Computed values

Formula; Case; Functional; Remark; A_iso(⁶⁷Zn) [MHz]; ⁶⁷Zn HFC tensor principal value of least magnitude [MHz]; Intermediate-magnitude principal value of the ⁶⁷Zn hyperfine tensor [MHz]; ⁶⁷Zn hyperfine principal value (largest in magnitude) [MHz]
amorphous InGaZnO4 of low density (5.24 g/cm³); "Zn atom (neighbours O at 1.96, 1.98 and 2.03 Å; nearest metal Ga at 2.77 Å; 1.81 Å from the defect) at an O vacancy (charge +1; the missing O was bonded to 1 Ga and 2 Zn; nearest metals Ga at 1.5 Å, Zn at 1.8 Å, Zn at 2.1 Å, Zn at 3.4 Å and Ga at 3.6 Å)"; HSE06 on r²SCAN geometries; "not checked against measurements; a learned potential made the glass; the isotropic part lacks core polarization; this form is never the stable one in HSE06"; 335; 325; 326; 356
amorphous Ga-Zn-O with Ga:Zn = 1:5; "Zn atom (neighbours O at 1.92, 1.98, 2.01, 2.22 and 2.41 Å; nearest metal Ga at 2.93 Å; 2.65 Å from the defect) at interstitial H (charge 0; as H on metal; nearest metals Zn at 1.8 Å, Zn at 1.8 Å, Zn at 2.7 Å, Zn at 2.9 Å and Zn at 2.9 Å)"; LAK on r²SCAN geometries; "a learned potential made the glass; the isotropic part lacks core polarization; this form is never the stable one in HSE06"; -9.1; -8.9; -9.2; -9.3